crystal & space group & case & functional & remark & result \\
\hline
Mn3N & - & film with its surfaces parallel to the (11-20) planes, ~8 Å thick, outermost Mn replaced by Re & GGA-PBEsol & - & calculated band-gap energy 0.00 eV \\
Cd3HgSeTe3 & Cm & - & HSE & - & E_form -0.53 eV atom⁻¹ \\
NiPd6Co2 & #69 & (100) surface, thickness t = 3.8 Å & PBEsol+DMFT & - & max. long-lived d moment (PM state) 1.906 μB; largest instantaneous d-shell moment m_inst 2.012 μB \\
AlZn2Pt4La & #166 & Pt_La[0], periodic cell with 32 atoms & optPBE-vdW & - & density of states N(E) averaged over approximately EF ± 0.4 eV 0.404 states/eV per atom \\
AlRh2Mg & #123 & (110) surface, thickness t = 4.2 Å & HSE & - & workfunction 4.25 eV \\
Ir2LaB2C & #139 & - & r2SCAN-L & - & density of states N(E) averaged over approximately EF ± 0.2 eV 0.404 states/eV per atom \\
gahnite (Al2ZnO4) & - & Pb_Zn, 1 out of 4 & HSE & - & calculated max. energy gap near EF 3.011 eV; calculated ε(lowest unoccupied) − ε(highest occupied) 3.011 eV \\
ZrScN2 & #123 & (110) surface, thickness t = 6.8 Å & DFT-LDA & doubtful: it includes the strain energy of another functional's geometry & E_surf 1.77 J/m2 \\
Rb2PBr5 & #107 & - & PET-OMat-S (machine-learned potential) & - & polycrystalline shear modulus in the Voigt-Reuss-Hill approximation 4.85 GPa; polycrystalline Young's modulus (Hill) 12.34 GPa; C11 15.58 GPa; C12 4.96 GPa; C13 6.36 GPa; C33 15.02 GPa \\
CaMg8 & I4/mmm & Zn substituting for Mg (next to 1 Ca and 11 Mg), 1 in 24 & r²SCAN & - & cell length a 9.603 Å; unit-cell edge length c 4.685 Å; average distance from the dopant site to its 12 nearest neighbors 3.159 Å; per-atom volume change ΔV/V0 -1.707 % \\
TlNa2As & #11 & Pb_Na (next to 4 As, 5 Na and 3 Tl), 1 out of 24 & AM05 & doubtful: it includes the strain energy of another functional's geometry & ΔE_sub 0.86 eV \\
U2SbN2 & #139 & v_N[0], periodic cell with 25 atoms & GGA-PBEsol & - & avg. 1NN radial relaxation around the defect (+ outward, − inward) 0.081 Å; maximum host-atom displacement Δr_max 0.086 Å \\
NbPtCu & P-6m2 & - & GGA-PBEsol & - & density of states N(E) averaged over approximately EF ± 0.4 eV 0.604 states/eV per atom \\
Nb2TaCN2 & #187 & Zr_Nb (next to 3 C and 3 N), 1 out of 16 & r²SCAN & - & cell length a 3.015 Å; unit-cell edge length c 16.56 Å; average distance from the dopant site to its 6 nearest neighbors 2.263 Å; per-atom volume change ΔV/V0 0.533 % \\
L21 GaCo2Fe & - & Cr_Fe, dopant: Cr, 12.5% & r²SCAN & - & density of states N(E) averaged over approximately EF ± 0.4 eV 0.475 states/eV per atom; spin polarization near EF -3.97 %; total spin magnetic moment of the cell 39.14 μB; highest spin magnetic moment among all atomic sites 2.904 μB \\
AlIn3Zn2O8 & #166 & Pb_In, 1 out of 6 & HSE & doubtful & total spin magnetic moment of the cell 0.500 μB; highest spin magnetic moment among all atomic sites 0.108 μB \\